{"compound": "aqueous cleavage of the Ge-Ge bond of Ge(GeH3)(OH)2-GeH3 (a cluster model of germanium) by HF with HCl", "system": "with 3 extra water molecules treated explicitly, 1 mol L⁻¹ preassembled etchant, via an associative pathway", "method": "PBE0-D3(BJ)/SMD//B3LYP-D4", "remark": "this method missed its lab check; ωB97M-V's barriers for Ge and SiGe are far above those from measured etch rates", "log10 of the Eyring rate per bond in s⁻¹ (25 °C, 1 mol/L of preassociated etchant)": -11.8}
{"compound": "aqueous-phase rupture of the Si–N linkage in Si(CH3)(NH2)2-NHSiH3, a cluster mimicking SiCN, by a pair of HF molecules", "system": "with 3 extra water molecules treated explicitly, 1 mol L⁻¹ preassembled etchant, via an associative pathway", "method": "r2SCAN-D4/SMD//B3LYP-D4", "remark": "this method missed its lab check; the change with temperature is unreliable; probably overstates the barrier, as another protonated group would leave first; ωB97M-V's Si-N barriers are far below those from measured etch rates", "log10 of the Eyring rate per bond in s⁻¹ (80 °C, 1 mol/L of preassociated etchant)": 6.7}
{"compound": "HF-induced Ge–N bond rupture in the oxidized germanium nitride surface model GeF3-NHGe(OH)3 under aqueous conditions", "system": "3 extra explicit H2O, [etchant] = 1 M, associative pathway", "method": "r2SCAN-D4/SMD//B3LYP-D4", "remark": "this method missed its lab check; the change with temperature is unreliable", "log10 of the Eyring rate per bond in s⁻¹ (80 °C, 1 mol/L of etchant)": 4.7}
{"compound": "aqueous oxidation of the Si-H bond of Si-H on the dimer of a nine-atom cage cut from Si(100) and capped with H (a cluster model of silicon) by H2O2 with HCl", "system": "extra explicit H2O: 3, etchant: 1 M and preassociated, oxidation: single-step", "method": "ωB97M-V/C-PCM//B3LYP-D4", "remark": "this method missed its lab check; the change with temperature is unreliable; probably too high, as this functional overestimates saddles with a long O-O bond", "log10 of the Eyring rate per bond in s⁻¹ (80 °C, 1 mol/L of preassociated etchant)": -8.3}